| crystal | symmetry | case | theory | electronic density of states near the Fermi level (within about 0.2 eV) [states/eV per atom] |
|---|---|---|---|---|
| corundum-type Ti2O3(0001) surface | No. 167 | 9.3 Å film | PBE | 1.017 |
| MoPt2 | Immm | (010) surface, 5.9 Å film | PBE | 1.325 |